According to hybrid DFT (HSE06), CdZn$_5$S$_4$Se$_2$ in #156 has a computed VBM–CBM gap of 2.5 eV. At the DFT (r2SCAN) level, V$_3$Al in #123 shows a mean atomic volume of 14 Å^3/atom. According to DFT (r2SCAN), K$_2$InF$_5$ in #123 has an electron band mass of 0.64 m0. At the optB88-vdW level, rock salt BaO in #225 (-1.2% biaxial strain in the (001) plane) shows a mean atomic volume of 22 Å^3/atom. At the WC level, Rh$_2$Sn$_3$Pb in #42 (at 6 GPa) shows a density of states within about 0.2 eV of the Fermi energy of 0.399 states/eV per atom. According to SevenNet-l3i5 (machine-learned potential), Sn$_3$InO in #221 has an E$_f$ of -0.2 eV/atom. According to DFT (r2SCAN), K$_2$SnZn$_2$Te$_4$ in #12 has a mean atomic volume of 33 Å^3/atom. At the MACE-MPA-0 (machine-learned potential) level, BaSrTiNbO$_6$ in #216 shows a longitudinal wave speed c$_L$ in a polycrystal of 7.000 km/s, a S-wave velocity of the polycrystalline material of 3.940 km/s and a Θ$_D$ (elastic) of 549.8 K. At the DFT (PBEsol) level, Al5P2As2Sb in Imm2 shows a polycrystalline shear modulus in the Voigt-Reuss-Hill approximation of 38.59 GPa, an E$_{Hill}$ of 98.43 GPa, a ν (Hill average) of 0.275, a hardness (Vickers, empirical estimate) of 5.827 GPa and a longitudinal wave speed c$_L$ in a polycrystal of 6.073 km/s. At the DFT (PBEsol) level, Sr2AuSb in Fm-3m (remark: without LO-TO splitting) shows a highest Γ-point phonon frequency of 121 cm⁻¹. According to r2SCAN+rVV10, HgWO4 in I41/a has an E$_f$ of -1.7 eV/atom. Experimentally, HgWO4 (C2/c) has a formation enthalpy of -1.62 eV/atom (298 K). At the DFT (r2SCAN) level, SnGe$_3$S$_8$ in #1 shows a mean interatomic distance between germanium and its 4 nearest neighbouring atoms of 2.228 angstrom.